transition-state theory on r²SCAN+rVV10 gives the reaction O-H* + Hf(MeCp)2Me2 → O-Hf(MeCp)2Me* + CH4 (Hf(MeCp)2Me2 = dimethylbis(methylcyclopentadienyl)hafnium) at a full inhibitor layer of acetylacetone (enol) (bound by Hacac + OH* → C5H7O2* + H2O; 3.3 per nm²) on amorphous HfO2 film surface with an areal OH density of 6.7/nm² (1.19 nm² supercell, gas pressure 10 Pa) (remark: not checked against measurements; from a constrained structure, not a true saddle; one patch of a glass that a learned potential made; the final products' energy is unknown; with estimated vibrations) a log10 of the net rate per site in s⁻¹ at 150 °C, ignoring competing reactions of -38.6, a log10 of the net rate per site in s⁻¹ at 250 °C, ignoring competing reactions of -31.8 and a log10 of the net rate per site in s⁻¹ at 350 °C, ignoring competing reactions of -27.2.